Computed values

HSE06+D3 predicts that triclinic HfSeS$_2$ (No. 2) has a calculated band gap of 1.31 eV.